Within GGA-PBEsol, Zn8Si18O41(BO3)2 (C2) (compare: mixture) is found to have a volume in PBEsol of 14.07 Å³ per atom and a formation energy in PBEsol of -2.514 eV per atom.
potassium ferrate(VI) (Pnma) (compare: mixture) was studied in GGA-PBEsol, where its volume in PBEsol equals 16.16 Å³ per atom, its formation energy in PBEsol equals -1.484 eV per atom and its largest moment on an atom in PBEsol equals 1.16 μB. In the lab, it shows a formation enthalpy of -1027 kJ/mol.